* [Pt(C$_2$H$_6$NO)(OH)$_3$(H$_2$O)]⁰(aq), octahedral, singlet, ligand bound by 1 alcohol O and 1 amine N; ligand, in any protonation state: ethanolamine: ωB97M-V/SMD//B3LYP-D4 with 12 explicit outer waters total intrinsic atomic orbital charge on the outer waters -0.24 e
* [Te(C$_4$H$_4$O$_6$)(OH)$_2$(H$_2$O)$_2$]⁰(aq), octahedral, singlet, ligand bound by 1 alcohol O and 1 carboxyl O, protonated at alcohol O and carboxyl O; ligand, in any protonation state: L-tartrate: ωB97M-V/SMD//B3LYP-D4 with 12 explicit outer waters total intrinsic atomic orbital charge on the outer waters 0.15 e
* aqueous [Zr(H2PO4)2(H2O)6]²⁺, square antiprismatic, singlet, ligand bound by 2 phosphoryl O, protonated at phosphoryl O ×4; ligand, in any protonation state: phosphate: ωB97M-V/SMD//B3LYP-D4 with 12 explicit outer waters total intrinsic atomic orbital charge on the outer waters 0.82 e
* [MoO$_2$(C$_3$H$_2$O$_4$)(C$_3$H$_3$O$_4$)(H$_2$O)]- in aqueous media, octahedral, singlet, ligand bound by 3 carboxyl O, protonated at carboxyl O; ligand, in any protonation state: malonate: ωB97M-V/SMD//B3LYP-D4 with 12 explicit outer waters total intrinsic atomic orbital charge on the outer waters -0.26 e